CdZnSeTe (R3m), (11-20) surface, 8.8 Å film; Stillinger-Weber (force field); γ_surf 0.75 J/m^2
NiAs-type PtSn, (11-20) facet, 8.2 Å film; MACE-MPA-0 (machine-learned potential); γ_surf 0.91 J/m^2